Calculated properties

cubic Mg4B6O12S (321) (I-43m) by r2SCAN meta-GGA (remark: may be polar) => surface energy γ 1.37 J/m^2
orthorhombic U8VMo2Tc (112) (Pmmm) by DFT-LDA => surface energy γ 2.49 J/m^2
tetragonal Fe7Ni8Ga (111) (I4/mmm) by r2SCAN meta-GGA => surface energy γ 2.15 J/m^2
DyLuIrAu (F-43m), (111) surface by r2SCAN meta-GGA => surface energy γ 1.24 J/m^2
rhombohedral Th3O4S (10-14) (R-3m) by r2SCAN+rVV10 => surface energy γ 1.13 J/m^2
CoAsTe (Pmn21), (110) surface, no spin by r2SCAN+rVV10 => surface energy γ 0.89 J/m^2
cubic ScAu2Sn (331) (Fm-3m) by r2SCAN meta-GGA => surface energy γ 0.79 J/m^2
hexagonal Mg6GaGe2 (11-21) (P-62m) by r2SCAN meta-GGA => surface energy γ 0.79 J/m^2